First-principles data

Formula; Case; Functional; Largest spin moment on one atom [μB]
zincite (zinc oxide); N substituting for O (N_O), 5.56% N; PBE+D3; 0.128